DFT results

- SnPbCd3Se2Te3 [C2]: r2SCAN (remark: doubtful: the cell and its end members may not have kept one structure) enthalpy of mixing ΔH_mix from the Imm2 end members Pb4SnSe2Te3 and Cd4SnSe2Te3 10.97 meV atom⁻¹